Simulation summary

* Hf–O scission reaction between H3PO4 and a water-solvated hafnium silicate cluster (HfF3-OSi(OH)3), 3 additional explicit water molecules, 1 M etchant, pathway in which the metal first binds the incoming group: ωB97M-V/C-PCM//B3LYP-D4 (remark: this method missed its lab check; rough, as its top isn't a saddle; the metal has fewer neighbors than in many solids, so may react far more easily than its film; the metal may hold too few waters; ωB97M-V's barriers on metals are below measured ones; forms with a further bridge, which can be much lower, were left out) Δ‡G at 25 °C (greatest increase from the reactants or any preceding local minimum) 95.8 kJ mol⁻¹, log10 of the reaction rate per bond in 1/s from the Eyring equation at 25 °C with 1 M etchant -4.0
* Si-N cleavage reaction in silicon nitride wet etching by aqueous HF2⁻ (model cluster Si(NHSiH3)(OH)2-NHSiH3), 3 additional explicit water molecules, 1 M etchant, associative pathway, not the lowest path found: ωB97M-V/C-PCM//B3LYP-D4 (remark: this method missed its lab check; ωB97M-V's Si-N barriers are far below those from measured etch rates) Δ‡G at 25 °C (greatest increase from the reactants or any preceding local minimum) 57.6 kJ mol⁻¹
* the aqueous cleavage of the Si-Si bond of SiH2(OH)-SiH2SiH3 (a cluster model of silicon) by water, 3 further explicit waters, in pure water, an alternative to the lowest path found, associative path: LC-ωPBE-D3(BJ)/SMD//B3LYP-D4 (remark: this method missed its lab check) Δ‡G at 25 °C (greatest increase from the reactants or any preceding local minimum) 111.1 kJ mol⁻¹
* aqueous oxidation of the Si-Si bond of SiH-Si at a corner of a ten-atom cage cut from silicon and capped with H, as on a (111) face (a cluster model of silicon) by HO2⁻, extra explicit H2O: 3, etchant: 1 mol/L, reaction type: multistep oxidation: LC-ωPBE-D3(BJ)/SMD//B3LYP-D4 (remark: this method missed its lab check) Δ‡G at 25 °C (greatest increase from the reactants or any preceding local minimum) 71.7 kJ mol⁻¹, log10 of the reaction rate per bond in 1/s from the Eyring equation at 25 °C with 1 M etchant 0.2
* aqueous cleavage of the Si-O bond of Si(OH)3-OB(OH)3⁻ (a cluster model of borosilicate glass) by water (helped by H3PO4), associative attack at 1 molar etchant, with 3 more water molecules included explicitly: ωB97M-V/SMD//B3LYP-D4 (remark: this method missed its lab check) Δ‡G at 25 °C (greatest increase from the reactants or any preceding local minimum) 74.7 kJ mol⁻¹, log10 of the reaction rate per bond in 1/s from the Eyring equation at 25 °C with 1 M etchant -0.3, Eyring log(k_2/M⁻¹ s⁻¹) per bond at 25 °C and infinite dilution 2.8
* the aqueous cleavage of the Ga-As bond of Ga(OH)2(H2O)-AsH2 (a cluster model of GaAs) by H3PO4, no further explicit waters, etchant at 1 mol/L, a path on which the metal first binds the new group: ωB97M-V/SMD//B3LYP-D4 (remark: this method missed its lab check; the metal has fewer neighbors than in many solids, so may react far more easily than its film; the metal may hold too few waters; ωB97M-V's barriers on metals are below measured ones) Δ‡G at 25 °C (greatest increase from the reactants or any preceding local minimum) 74.2 kJ mol⁻¹, log10 of the reaction rate per bond in 1/s from the Eyring equation at 25 °C with 1 M etchant -0.2
* aqueous oxidation of the Si-Si bond of SiF-Si under the dimer of a nine-atom cage cut from Si(100) and capped with H (a cluster model of silicon) by HO2⁻, extra explicit H2O: 3, etchant: 1 mol/L, reaction type: multistep oxidation: ωB97M-V/SMD//B3LYP-D4 (remark: this method missed its lab check) Δ‡G at 25 °C (greatest increase from the reactants or any preceding local minimum) 21.0 kJ mol⁻¹, log10 of the reaction rate per bond in 1/s from the Eyring equation at 25 °C with 1 M etchant 9.1, Eyring log(k_2/M⁻¹ s⁻¹) per bond at 25 °C and infinite dilution 9.1
* hydrolytic Si–O bond scission by H3O⁺ in aqueous acid for silicon oxynitride modeled as the Si(NHSiH3)2(OH)-OSiH3 cluster, 3 additional explicit water molecules, 1 M etchant, associative pathway, not the lowest path found: ωB97M-V/SMD//B3LYP-D4 (remark: this method missed its lab check) Δ‡G at 25 °C (greatest increase from the reactants or any preceding local minimum) 74.1 kJ mol⁻¹
* aqueous-phase scission of the silicon–oxygen bond in SiF3-OSi(OH)3 (a molecular model for SiO2) by HCl, associative mechanism, 3 additional explicit waters, preformed etchant complex at 1 mol/L: LC-ωPBE-D3(BJ)/SMD//B3LYP-D4 (remark: this method missed its lab check) Δ‡G at 25 °C (greatest increase from the reactants or any preceding local minimum) 74.0 kJ mol⁻¹, log10 of the per-bond transition state theory rate in s⁻¹ at 25 °C with 1 M preformed etchant complex -0.2
* aqueous cleavage of the Si-Cl bond of Si(OSiH3)3-Cl (a cluster model of SiO2 with leftover Cl) by acid hydrolysis with H3O⁺, associative attack at 1 molar etchant, with 3 more water molecules included explicitly: LC-ωPBE-D3(BJ)/SMD//B3LYP-D4 (remark: this method missed its lab check; probably too high, as the hydronium must stay beside the bond) Δ‡G at 25 °C (greatest increase from the reactants or any preceding local minimum) 82.7 kJ mol⁻¹, log10 of the reaction rate per bond in 1/s from the Eyring equation at 25 °C with 1 M etchant -1.7
* the aqueous cleavage of the Si-O bond of SiH3-OSiH3 (a cluster model of hydrogen silsesquioxane) by OH⁻, 3 further explicit waters, etchant at 1 mol/L, associative path: PBE0-D3(BJ)/SMD//B3LYP-D4 (remark: this method missed its lab check; rough, as its top isn't a saddle) Δ‡G at 25 °C (greatest increase from the reactants or any preceding local minimum) 37.1 kJ mol⁻¹, log10 of the reaction rate per bond in 1/s from the Eyring equation at 25 °C with 1 M etchant 6.3
* aqueous cleavage of the Ge-N bond of Ge(OH)3-NHGeH3 (a cluster model of germanium oxynitride) by HCl, associative mechanism, 3 additional explicit waters, preformed etchant complex at 1 mol/L: PBE0-D3(BJ)/SMD//B3LYP-D4 (remark: this method missed its lab check) Δ‡G at 25 °C (greatest increase from the reactants or any preceding local minimum) 42.4 kJ mol⁻¹, log10 of the per-bond transition state theory rate in s⁻¹ at 25 °C with 1 M preformed etchant complex 5.4
* aqueous silicon nitride etch step in which water breaks the Si-N bond of the model cluster Si(NH2)2F-NHSiH3 with the help of F⁻, associative attack at 1 molar etchant, with 3 more water molecules included explicitly: ωB97M-V/SMD//B3LYP-D4 (remark: this method missed its lab check; probably overstates the barrier, as another protonated group would leave first; ωB97M-V's Si-N barriers are far below those from measured etch rates) Δ‡G at 25 °C (greatest increase from the reactants or any preceding local minimum) 69.4 kJ mol⁻¹, log10 of the reaction rate per bond in 1/s from the Eyring equation at 25 °C with 1 M etchant 0.6
* Si-Si bond scission (Si cluster model: SiH2(SiH3)-SiH3, etchant: aqueous HO2⁻, O-O bond unbroken), associative attack at 1 molar etchant, with 3 more water molecules included explicitly: ωB97M-V/C-PCM//B3LYP-D4 (remark: this method missed its lab check; rough, as its top isn't a saddle) Δ‡G at 25 °C (greatest increase from the reactants or any preceding local minimum) 54.1 kJ mol⁻¹, log10 of the reaction rate per bond in 1/s from the Eyring equation at 25 °C with 1 M etchant 3.3
* attack of aqueous HF on Si(SiH3)2(OH)–H (molecular model of Si) with Si–H bond rupture, associative attack at 1 molar etchant, with 3 more water molecules included explicitly: r2SCAN-D4/SMD//B3LYP-D4 (remark: this method missed its lab check) Δ‡G at 25 °C (greatest increase from the reactants or any preceding local minimum) 55.8 kJ mol⁻¹, log10 of the reaction rate per bond in 1/s from the Eyring equation at 25 °C with 1 M etchant 3.0
* the aqueous oxidation of the Si-Si bond of Si(OH)3-SiH3 (a cluster model of silicon) by HOCl, 3 further explicit waters, etchant at 1 mol/L, an alternative to the lowest path found, multistep oxidation: ωB97M-V/SMD//B3LYP-D4 (remark: this method missed its lab check) Δ‡G at 25 °C (greatest increase from the reactants or any preceding local minimum) 79.6 kJ mol⁻¹
* aqueous cleavage of the Si-H bond of Si(OSiH3)(SiH3)2-H (a cluster model of silicon's native oxide) by water, extra explicit H2O: 3, medium: pure water, mechanism: associative: r2SCAN-D4/SMD//B3LYP-D4 (remark: this method missed its lab check) Δ‡G at 25 °C (greatest increase from the reactants or any preceding local minimum) 82.4 kJ mol⁻¹, log10(k_Eyring/s⁻¹) per bond at 25 °C in pure water -1.6
* reaction of H3O⁺(aq) with the SiO2 model cluster Si(OSiH3)(OH)2-OSiH3 that hydrolyzes the Si–O bond, 3 additional explicit water molecules, 1 M etchant, associative pathway, not the lowest path found: PBE0-D3(BJ)/SMD//B3LYP-D4 (remark: this method missed its lab check; probably too high, as the hydronium must stay beside the bond) Δ‡G at 25 °C (greatest increase from the reactants or any preceding local minimum) 88.7 kJ mol⁻¹
* the aqueous cleavage of the Si-C bond of Si(OH)3-CH3 (a cluster model of a low-k organosilicate) by F⁻, 3 further explicit waters, etchant at 1 mol/L, associative path: r2SCAN-D4/SMD//B3LYP-D4 (remark: this method missed its lab check) Δ‡G at 25 °C (greatest increase from the reactants or any preceding local minimum) 146.7 kJ mol⁻¹, log10 of the reaction rate per bond in 1/s from the Eyring equation at 25 °C with 1 M etchant -12.9
* the aqueous cleavage of the Si-C bond of Si(OH)3-CH2SiH3 (a cluster model of SiC or SiCO) by HF, 3 further explicit waters, etchant at 1 mol/L, dissociative path: r2SCAN-D4/SMD//B3LYP-D4 (remark: this method missed its lab check) Δ‡G at 25 °C (greatest increase from the reactants or any preceding local minimum) 137.4 kJ mol⁻¹, log10 of the reaction rate per bond in 1/s from the Eyring equation at 25 °C with 1 M etchant -11.3
* aqueous cleavage of the Si-O bond of Si(OPO(OH)2)(OSiH3)2-OSiH3 (a cluster model of SiO2) by H3PO4, associative attack at 1 molar etchant, with 3 more water molecules included explicitly: ωB97M-V/C-PCM//B3LYP-D4 (remark: this method missed its lab check) Δ‡G at 25 °C (greatest increase from the reactants or any preceding local minimum) 32.1 kJ mol⁻¹, log10 of the reaction rate per bond in 1/s from the Eyring equation at 25 °C with 1 M etchant 7.2
* the aqueous cleavage of the Ge-H bond of GeH(GeH3)2-H (a cluster model of germanium) by F⁻, 6 further explicit waters, etchant at 1 mol/L, direct path with no adduct: LC-ωPBE-D3(BJ)/SMD//B3LYP-D4 (remark: this method missed its lab check; ωB97M-V's barriers for Ge and SiGe are far above those from measured etch rates) Δ‡G at 25 °C (greatest increase from the reactants or any preceding local minimum) 163.5 kJ mol⁻¹, log10 of the reaction rate per bond in 1/s from the Eyring equation at 25 °C with 1 M etchant -15.8
* Si-C bond-breaking step in wet etching of low-k SiCOH (modeled by the SiF3-CH3 cluster) by aqueous HF2⁻, 1 further explicit water, etchant at 1 mol/L, an alternative to the lowest path found, associative path: PBE0-D3(BJ)/SMD//B3LYP-D4 (remark: this method missed its lab check; with so few waters the separated reactants lie too high, so the etchant seems too reactive) Δ‡G at 25 °C (greatest increase from the reactants or any preceding local minimum) 131.6 kJ mol⁻¹
* aqueous cleavage of the In-N bond of In(OH)2(H2O)-NHIn(OH)2(H2O) (a cluster model of InN) by H2O2 (keeping its O-O bond), 3 additional explicit water molecules, 1 M etchant, pathway in which the metal first binds the incoming group: LC-ωPBE-D3(BJ)/SMD//B3LYP-D4 (remark: this method missed its lab check; the metal has fewer neighbors than in many solids, so may react far more easily than its film; the metal may hold too few waters; ωB97M-V's barriers on metals are below measured ones; forms with a further bridge, which can be much lower, were left out) Δ‡G at 25 °C (greatest increase from the reactants or any preceding local minimum) 70.8 kJ mol⁻¹, log10 of the reaction rate per bond in 1/s from the Eyring equation at 25 °C with 1 M etchant 0.4